Formula & Space group & System & Theory & Computed smallest direct gap [eV] \\
\hline
K$_{2}$SiCl$_{6}$ & No. 225 & at the lattice parameters of Rb$_{2}$SiCl$_{6}$ & WC & 2.950 \\
In$_{2}$ScYN$_{4}$ & No. 166 & at 10 gigapascals & DFT-HSE06 & 3.551 \\
RbBC & No. 194 & - & HSEsol & 1.027 \\
SrCaZnAs2 & Cmc21 & +0.8% biaxial strain in the (100) plane & OFR2 & 0.871 \\